DFT results

tetragonal CsNaTe in P4/nmm (lattice fixed to that of CsNaSe) was studied in GW (G0W0 from PBE), where its calculated band-gap energy equals 3.55 eV.
Within r2SCAN, tetragonal Nb2Ru3Co3 in P-4m2 (ε_[100] = +1%, uniaxial) is found to have a calculated band-gap energy of 0.00 eV.